Simulation summary

RbPb2Ta3O10 in P4/mmm, no. 123 / r2SCAN shifted to the HSE06 gap / zero-frequency electronic refractive index: 2.13 / clamped-ion dielectric permittivity ε(∞): 4.55 / refractive index at a wavelength of 589 nm: 2.19 / zero-frequency electronic birefringence Δn(0): 0.014 / birefringence (λ = 589 nm): 0.007 / Abbe value: 28
Rb2MgPu3O12 in R-3m, no. 166 / DFT-r2SCAN / Pu–O nearest-neighbor distance: 1.84 Å / Mg–O nearest-neighbor distance: 2.05 Å / Rb–O nearest-neighbor distance: 3.23 Å
CsK2UF8 in I4/mmm, no. 139 / r2SCAN+U shifted to the HSE06 gap / n(E ⊥ c) at 589 nm: 1.52 / index of refraction for c-polarized light (589 nm): 1.53
KNa2AlH6 in R3 / DFT-r2SCAN / atomic volume: 13.5 Å^3/atom
Nb10Si6C in P-31m, no. 162 / DFT-r2SCAN / average Bader volume of Nb: 14.3 Å³ / average Bader volume of Si: 17.6 Å³ / average Bader volume of C: 11.4 Å³
ZnS in P63mc, no. 186 / DFT-r2SCAN / hole effective mass in the ab plane: 1.1 m₀ / hole effective mass along c: 1.6 m₀ [observed: ZnS (wurtzite, P63mc): hole mass = 0.49 m_e (in the basal plane, top valence band (Γ9)), hole mass = 1.4 m_e (along c)]
C6H12MnO14P2 in P-1, no. 2 / r2SCAN+U+rVV10 / magnetic moment per atom: 0.14 μ_B/atom
RbTlIn2Br8 in I-4 / r2SCAN+rVV10 / DOS effective mass md* of the conduction band: 2.4 m₀ / effective density of states in the conduction band at room temperature: 9.4e+19 per cm³ / energy offset of the second conduction band from the first: 0.42 eV / hole effective mass mp*: 4.4 m₀ / density of states effective mass of holes: 6.9 m₀ / NV (300 K): 4.5e+20 per cm³